DFT results

HISS+SOC predicts that the (010) surface plane of AgBaSbSe3 (P2_1/m, no. 11) (t_film = 12.7 Å) has an electron affinity χ of 3.27 eV.